The (11-20) surface of MgCdZn2O4 [P3m1] (8.4 Å film) was studied in MACE-MPA-0 (machine-learned potential), where its surface energy per unit area equals 0.82 J m⁻². Li₂Mg [I4/mmm, #139] was studied in vdW-DF-C09, where its electronic DOS in a window of about ±0.4 eV centered on the Fermi energy equals 0.477 states/eV per atom, its free-carrier plasma energy averaged over all directions equals 6.997 eV, its unscreened plasma energy in the basal plane equals 7.163 eV, its Drude plasma frequency for light polarized along c equals 6.652 eV, its direction-averaged resistivity scaling figure of merit (ρ_0λ) equals 9.175 10⁻¹⁶ Ω m² and its product of resistivity and electron mean free path in the ab plane equals 8.809 10⁻¹⁶ Ω m². In₄P₃As [Cm, #8] was studied in r2SCAN, where its minimum atomic pair distance r_min equals 2.552 Å. Within PBEsol, the neutral copper interstitial in LaYNb₂O₈ [C2, #5] (24-atom simulation cell, with respect to the elemental phases) (remark: doubtful: it includes the strain energy of another functional's geometry) is found to have a formation energy E_f of 3.58 eV. Within LDA, Pb₃S₂Se(112̄0) [P3̄m1, #164] (thickness t = 8.6 Å) is found to have an electron affinity (EA) of 3.72 eV. Within PBEsol, Au₂SnTe₃(100) [Imm2, #44] (thickness t = 9.1 Å) is found to have a ⟨d_NN⟩ of 2.671 Å, a slab thickness d between the centres of the outermost atoms of 7.076 Å and a minimum atomic pair distance r_min of 2.611 Å. An atomically thin sheet of BiSbTe₃ [R3̄m, #166] (3 monolayers) was studied in PBE+D3(BJ), where its ⟨d_NN⟩ equals 3.059 Å, its thickness between the outermost atoms equals 27.68 Å and its average spacing between adjacent layers equals 10.11 Å. TaMo(010) [Cmmm, #65] (thickness t = 14.0 Å) was studied in PBEsol (remark: doubtful: it includes the strain energy of another functional's geometry), where its surface energy per unit area equals 2.80 J m⁻².